- Si2H6 adsorbed on (111)-oriented, Ni/Si-terminated NiSi after prior adsorption of 2.6 PF3 per nm², 1.16 nm² surface supercell: RPBE//rev-vdW-DF2 (remark: the same calculation in rev-vdW-DF2 missed its lab check on clean surfaces; an adsorbed state may be short-lived; it binds differently on the clean surface) E_ads − E_ads(clean surface), positive if weaker -0.03 eV
- HfO2 in the polar orthorhombic Pca2₁ phase with La on 12.5% of the cation sublattice, layered by filling adjacent cation planes ⊥ b in turn, and charge-compensating vacancies on 3.12% of O sites, σ = 0, Hf28La4O62 supercell: r2SCAN+rVV10 mean Bader charge on La atoms 2.13 e, mean Bader charge on Hf atoms 2.72 e, mean Bader charge on O atoms -1.36 e
- α-cristobalite SiO2(101) slab bearing 4.9 single silanols (≡Si-OH) per square nanometer of surface, band of the Ge-O stretch of OH bonded to Ge (mixed with the motion of the slab's own bonds; the lower in wavenumber of 2 such; one mode per cell) at the reacting site after the step Ge-O-H* + Hf(NMe2)4 → Ge-O-Hf(NMe2)3* + HNMe2 (earlier: GeCl4 binds at O-H and loses Cl as HCl, then H2O replaces the grafted group's Cl with OH, releasing HCl (three times)), 1.6 nm² supercell: GGA-PBEsol (remark: not checked against measurements; the product may have lower forms; less sure, as it couples to atoms that were held; rough, from few k-points) IR intensity per cell summed over both in-plane directions 86 km/mol
- amorphous indium zinc oxide with an atomic In:Zn ratio of 5:1, Zn atom (bonded to 4 O; 2.46 Å from the defect) at interstitial H (charge +1; as a hydroxyl; nearest metals Zn at 2.5 Å, Zn at 2.5 Å, In at 2.7 Å, In at 2.7 Å and In at 2.8 Å): LAK on r2SCAN geometries (remark: such values missed their lab check; a learned potential made the glass) QCC C_Q for Zn-67 24.2 MHz
- 4H-SiC, Rh replacing Si, 4H polytype, charge -1, spin 1, on the hexagonal site of Si, about Cs symmetry, nucleus: C with 3 Si at 1.83 Å and 1 Rh at 2.08 Å, 2.08 Å from the atom with the most spin: DD-PBE0 on HSE06 geometries (remark: the ground state is unsure) A_iso(¹³C) 17.3 MHz, b(¹³C) (where A∥ = a + 2b) 6.77 MHz, site spin magnetisation (Voronoi-cell integration) 0.175 electrons
- the reaction CpH* → (Cp)* + H* on Mo/Si-terminated tetragonal MoSi2(110): rev-vdW-DF2 (remark: the barrier may be too low, as DFT didn't follow the whole path) stretched C-H bond length in the TS geometry (bond breaking) 1.63 Å, ν‡ (magnitude of the imaginary frequency, fixed slab) 563 cm^-1, q_ads(TS), net Bader charge -0.92 e, zero-point energy contribution to the forward activation barrier -0.14 eV
- Ge(110) surface with each topmost Ge atom bonded to one H atom, etch step Cl2(g) → Cl (on a further Ge) + Cl (on the site's own Ge and its neighbour Ge), with the surface's Ge-Ge and Ge-Ge (the named bond) parted (the first reaction of Cl2 near the Ge-Ge chain bond of (*Ge)(*GeH)2GeCl), 1.36 nm² supercell: HSE06-D3(BJ)//r2SCAN+rVV10 (remark: its k-points omit Γ, so the gap may be too wide) calculated pre-reaction bandgap of the thin slab with surface states 2.47 eV, position of the slab's highest filled level prior to reaction, with the vacuum level set to zero -5.37 eV, LUMO level of the slab before the etch step (E_vac = 0) -2.90 eV, calculated HOMO–LUMO gap of the thin slab at the transition state, including surface states 1.29 eV, calculated thin-slab energy gap with the products still on the surface, taking surface states into account 1.90 eV
- amorphous In-Ga-Zn-O (In:Ga:Zn = 2:1:2), O atom (bonded to 1 In, 1 Ga and 2 Zn; to 1 In and 2 Zn without the defect; 3.21 Å from the defect) at interstitial H (charge +1; as a hydroxyl; nearest metals Zn at 2.4 Å, Zn at 2.5 Å, Zn at 2.5 Å, In at 2.6 Å and In at 3.0 Å): HSE06 on r2SCAN geometries (remark: such values missed their lab check; a learned potential made the glass; includes a lasting rearrangement of the glass) C_Q(¹⁷O) 4.04 MHz
- reaction Cu(P(CH3)3)(acac)(g) + 2 Al(CH3)3(g) → CuAl(s) + Al(acac)(CH3)2(g) + P(CH3)3(g) + 4 CH3(g), acac: acetylacetonate: ωB97M-V with measured sublimation enthalpies and rev-vdW-DF2's formation energy of the solid (remark: this method missed its lab check) Δ_rH(298 K) 4.22 eV
- luzonite Ga3AlAs4, Fe replacing Ga, ordered alloy: HSE (remark: less sure for a partly filled d or f shell; this method missed its lab check) acceptor level (0/-) above E_v 0.45 eV, acceptor level (0/-) below E_c 1.22 eV
- amorphous In-Ga-Zn-O (In:Ga:Zn = 1:4:1), O atom (bonded to 1 In and 2 Ga; 2.53 Å from the defect) at an O vacancy (charge +2; the missing O was bonded to 2 Ga and 1 Zn; nearest metals Ga at 2.0 Å, Ga at 2.3 Å, Ga at 2.6 Å, Zn at 2.7 Å and In at 3.4 Å): LAK on r2SCAN geometries (remark: such values missed their lab check; a learned potential made the glass; includes a lasting rearrangement of the glass) C_Q(¹⁷O) 4.57 MHz
- (01-12) FeF3 at the fivefold site, reaction Fe* + 3 F* + 3 Sn(acac)2(g) → Fe vacancy + Fe(acac)3(g) + 3 SnF(acac)(g) at a top Fe atom (originally bonded to 5 F), surface unit cell of 1.33 nm²: ωB97M-V//r2SCAN+rVV10 (remark: r2SCAN+rVV10 missed its lab check on which materials etch; another spin state is close in energy) overall reaction energy, normalised to the number of atoms removed 3.04 eV
- Ru (P6_3/mmc), randomly placed Mg atoms on Ru sites, 6.2 defects per 100 lattice sites, static lattice, directionally averaged: r2SCAN + Kubo-Greenwood on PBEsol geometries residual (zero-temperature) resistivity 37.5 micro-ohm cm, residual electrical resistivity normalized by defect concentration 6.0 μΩ cm per % of sites
- osmium silicide (OsSi) (Pm-3m), free-standing 0.81 nm diameter [100] nanowire, 12 atoms per unit cell, composition Os6Si6, T = 300 K, transport along the wire axis: RPBE on rescaled r2SCAN geometries (remark: not checked against measurements; functionals differ widely on its moments; its moments gain little, and may vanish with more k-points) G_ball (ΔE_F = -0.2 eV) 5.65 G₀, G_ball (ΔE_F = -0.1 eV) 5.55 G₀, G_ball (ΔE_F = +0.1 eV) 5.62 G₀, G_ball (ΔE_F = +0.2 eV) 6.27 G₀
- SiH2Cl2* → SiH2Cl* + Cl* on Co/Si-terminated CoSi(100) with 3.4 preadsorbed CH2CHCH2 per nm², 1.17 nm² surface supercell: rev-vdW-DF2 (remark: this method missed its lab check on clean surfaces' barriers; the saddle has no imaginary mode on a rigid slab; the layer rearranges into a higher form than its reference, and a lower one may exist) E_a,app (from the gas-phase reactant) -0.66 eV, coverage-induced shift of the transition-state energy from its clean-surface value, both relative to the gas phase 0.58 eV
- excess Ag atom dissolved in OSG (SiCOH) with 1 methyl : 3 Si, defect charge +2, energetically preferred site of each cell, arithmetic mean over cells: r²SCAN (remark: the glass is a bond-switching model) Q_B(Ag) 0.72 e, M_tot 1 μ_B